1. In₆S₂OSe₆ (space group Imm2): r²SCAN (remark: doubtful) harmonic mean of the directional hole effective masses 0.719 mₑ
2. Na₂SrSiSe₄ (space group I4̄2m): WC harmonic mean of the directional hole effective masses 0.943 mₑ
3. YIrH₆ (space group R3̄m): r²SCAN harmonic mean of the directional hole effective masses 0.308 mₑ
4. LiNbO3-type ZnGeO3 (space group R3c): GGA-PBEsol harmonic mean of the directional hole effective masses 2.453 mₑ